First-principles data

| formula | system | method | remark | width of a shear domain wall (Frenkel-Kontorova model) [nm] |
|---|---|---|---|---|
| a parallel bilayer of WSe2 sliding from AbA BcB to AbA CaC stacking | under a vertical pressure of 0.5 GPa, sites lettered from the bottom, anions in capitals | optB86b-vdW | the same calculation in r2SCAN+rVV10 missed its lab check; sensitive to the choice of valence shells | 3.78 |
| bilayer H-MoTe₂ at 0° twist with one layer sliding from the AbA BcB to the AbA CaC configuration | ε_xx = ε_yy = -4%, atomic planes listed from the bottom, A/B/C for anions and a/b/c for cations | r2SCAN+rVV10 | this method missed its lab check | 4.47 |
| 180°-twisted (antiparallel) HfSe₂ bilayer whose stacking slides from AbC AcB to AbC BaC | out-of-plane pressure of 4 GPa, stacking labeled bottom to top, anions in uppercase | r2SCAN+rVV10 | this method missed its lab check | 2.78 |
| an antiparallel bilayer of PtS2 sliding from AbC AcB to AbC BaC stacking | at -2% biaxial strain, sites lettered from the bottom, anions in capitals | r2SCAN+rVV10 | this method missed its lab check | 3.39 |